Computed values

When Ta2AlC MAX phase is calculated with r2SCAN meta-GGA, the volume is 14.3 Å³/atom. We ran r2SCAN meta-GGA on triclinic Ag2CdSnTe3S (P1) and found that its volume is 31.4 Å³/atom. We ran r2SCAN meta-GGA on monoclinic Ag2CdSiSe3S (Cm) and found that its volume is 24.8 Å³/atom. When SrCuTeF (P4/nmm) is calculated with r2SCAN meta-GGA, the volume is 20.7 Å³/atom.